Simulation summary

crystal	case	functional	remark	energy of the pre-reaction complex relative to the gas-phase molecule and the bare glass [eV]
borophosphosilicate glass (BPSG) with 3 B and 2 P atoms per 14 Si atoms (Si$_{28}$B$_6$P$_4$O$_{75}$ cell)	reaction P=O + NH3 → P(NH2)-OH of one molecule with one P=O bond, at one 1.46 Å bond picked for a low product, with the attacked P bonded to 4 O, and the double bond's O to 1 P	r2SCAN+rVV10	not checked against measurements; the glass is a bond-switching model; other bonds change too	-1.47
amorphous SiO_x (x = 1.75) in a supercell of composition Si$_{40}$O$_{70}$	reaction Si-O + H2O → Si-OH + H-O of one molecule with one Si-O bond, attack on Si bonded to 4 O, cleaving one typical 1.62 Å bond to O that bridges 2 Si at 125°	r2SCAN on r2SCAN+rVV10 geometries	not checked against measurements; the glass is a bond-switching model	-0.31
amorphous SiCN:H dielectric whose H atomic fraction is 39% (represented by Si$_{36}$N$_{22}$C$_{28}$H$_{54}$)	reaction Si-N + CH3OH → Si-OCH3 + H-N of one molecule with one Si-N bond, one bond picked for low TS energy, r = 1.75 Å, attacked Si coordination: 1 H + 3 N, leaving N coordination: 3 Si (113°, 122° to the bond)	r2SCAN on r2SCAN+rVV10 geometries	not checked against measurements; the glass is a bond-switching model	-0.28
amorphous SiCN:H dielectric whose H atomic fraction is 21% (represented by Si$_{46}$N$_{32}$C$_{26}$H$_{28}$)	reaction Si-N + H2O → Si-OH + H-N of one molecule with one Si-N bond, at one 1.79 Å bond picked for a low transition state and for a low product, with the attacked Si bonded to 1 H and 3 N, and the leaving N to 3 Si at angles of 89° and 120° to the bond	r2SCAN on r2SCAN+rVV10 geometries	not checked against measurements; the glass is a bond-switching model; this glass's gap and easiest reactions may be those of defects	-0.49
hydrogenated amorphous silicon-carbon alloy (a-SiC:H) with 42 at.% H (model composition Si$_{40}$C$_{44}$H$_{60}$)	reaction Si-H + HCl → Si-Cl + H2 of one molecule with one Si-H bond, one representative scissile bond of 1.51 Å, first coordination shells: 1 H and 3 C around the attacked Si, 1 Si around the leaving H	r2SCAN on r2SCAN+rVV10 geometries	not checked against measurements; the glass is a bond-switching model	0.35
Si$_{32}$C$_{16}$O$_{48}$H$_{32}$ supercell representing OSG (SiCOH) with one CH$_2$ bridge per three oxygen bridges	reaction Si-O + HBr → Si-Br + H-O of one molecule with one Si-O bond, attack on Si bonded to 4 O, cleaving one typical 1.62 Å bond to O that bridges 2 Si at 136°	r2SCAN+rVV10	not checked against measurements; the glass is a bond-switching model	0.33
a-Hf$_2$Si$_2$O$_5$N$_2$	reaction Hf-N + H2O → Hf-OH + H-N of one molecule with one Hf-N bond, at one 2.17 Å bond picked as typical, with the attacked Hf bonded to 3 N and 5 O, and the leaving N to 1 Si and 3 Hf at angles of 90°, 109° and 125° to the bond	rev-vdW-DF2 on r2SCAN+rVV10 geometries	not checked against measurements; a learned potential made the glass; other bonds change too; the search is unsure in glasses with a metal	-0.08
PSG with a 1:8 P:Si atomic ratio (modeled as Si$_{32}$P$_4$O$_{74}$)	reaction Si-O + H2O → Si-OH + H-O of one molecule with one Si-O bond, single 1.63 Å bond picked for low TS energy, attacked Si 4-fold coordinated by O, leaving O 2-fold coordinated by Si, bond angle at that O 126°	PBE0-D3(BJ) on r2SCAN+rVV10 geometries	not checked against measurements; the glass is a bond-switching model	-0.34